Simulation summary

crystal; theory; breaking Sc-Br bond distance at the TS [Å]; forming Br-Al bond distance at the TS [Å]; abs(ν_imag) at the TS, rigid slab [1/cm]; ZPE correction to the forward barrier [eV]
elementary step ScBr3* + AlH2* → AlH2Br* + ScBr2* on Al/Sc-terminated Al3Sc(111); rev-vdW-DF2; 5.50; 2.30; 23; -0.04